DFT results

* N2 over Ir(111) partly covered by a (2×2) O adlayer of one-quarter monolayer in fcc threefold hollows, molecular adsorption, coverage 0.98 nm⁻²: r2SCAN+rVV10 (remark: not checked against measurements) adsorption energy, negative when adsorption is favourable -0.84 eV